Simulation summary

We ran r2SCAN+rVV10 on a surface O atom (bonded to Ga, and to Ti of the adsorbate; 0.5 Å below the adsorbate-free surface's top heavy atom) beside the adsorbed product of the step O-H* + TiCl4 → O-TiCl3* + HCl on am-InGaZnO4 with a surface OH concentration of 6.9 per nm² (surface concentration Γ = 0.86 nm⁻²) (remark: one small patch, and a learned potential made the glass; the surface is metastable, as it has a lower form; the product may have lower forms) and found that its r(O-Ga) is 1.87 angstrom and its O–Ti bond length to the adsorbate is 1.72 angstrom.